Simulation summary

When Sn3As2 (R-3m) is calculated with r2SCAN meta-GGA, the phonon-limited resistivity at 300 K along the most conductive direction (r2SCAN) is 22.22 uOhm cm, the ratio of the largest to the smallest principal resistivity calculated with r2SCAN is 1.32, the phonon-limited resistivity at 77 K from the Ziman formula (r2SCAN) is 5.37 uOhm cm, the temperature coefficient of the phonon-limited resistivity at 300 K in r2SCAN is 0.346 % per K, the Drude mean free time of electrons at 300 K from the r2SCAN functional is 7.3 fs and the r2SCAN plasma frequency is 5.04 eV.
We ran r2SCAN meta-GGA on CaMnSiS4 (P2_1) and found that its ρ is 2.54 g/cm^3 and its energy of cohesion is 4.44 eV atom⁻¹.
We ran r2SCAN meta-GGA on LiInSb2 (P-42_1m) and found that its net magnetization is 0.00 μB/atom.
When Ni13VO16 (P4/mmm) is calculated with r2SCAN+U, the ρ is 6.14 g/cm^3 and the signed distance to the hull of all other phases (positive above) is 67 meV/atom.
When Cu3GeS4 (I-42m) is calculated with Meep, on r2SCAN+rVV10, the WGP extinction ratio at 193 nm is 32.1 dB and the WGP transmittance at 193 nm is 26 %.
When NiAs-type MgSe is calculated with r2SCAN+rVV10, the formation energy per atom is -1.46 eV atom⁻¹. As measured, MgSe (phase not stated) has a formation enthalpy of -272.9 kJ/mol, or -1.414 eV/atom.
We ran r2SCAN with independent particles and HSE06's gap on LiAgTiO3 (C2/m) (gap: HSE06, wavelength: 589, thickness: 500) and found that its difference in optical absorption threshold between polarizations is 0.08 eV, its abs. coeff. (589 nm) is 0.00 per μm, its theoretical maximum solar cell efficiency for a film 500 nm thick is 2.5 %, its independent-particle electronic dielectric constant is 5.47 and its Abbe value is 14.2.
When RhSiTe (Pbca) is calculated with HSEsol, the calculated minimum direct band gap is 1.00 eV, the calculated fundamental gap including spin–orbit effects is 0.86 eV, the ρ is 7.81 g/cm^3 and the signed distance to the hull of all other phases (positive above) is 8 meV/atom.